| formula | symmetry | system | theory | result |
|---|---|---|---|---|
| BiAu<sub>2</sub>Mg | P4/mmm, no. 123 | - | r2SCAN | density of electronic states g(E) within roughly 0.2 eV on either side of the Fermi level 0.305 states/eV per atom; mean carrier speed at the Fermi energy 9.435 10⁵ m/s |
| CdMgTe<sub>2</sub> | P4/mmm, no. 123 | - | TM | 589 nm reflectivity 36.89 %; n(589 nm) 4.054; optical extinction coefficient at a wavelength of 589 nm 0.389; optical extinction coefficient at a wavelength of 193 nm 2.435 |
| Rh<sub>2</sub>MnZr (110) surface | Fm-3m, no. 225 | 6.6 Å film | PBEsol | density of electronic states g(E) within roughly 0.2 eV on either side of the Fermi level 0.673 states/eV per atom; degree of spin polarisation around E<sub>F</sub> -1.17 %; maximum spin magnetic moment on a single atom 4.018 Bohr magnetons |
| RhLa<sub>3</sub>O<sub>7</sub> | Cmcm, no. 63 | - | HSE06 | maximum spin magnetic moment on a single atom 1.060 Bohr magnetons |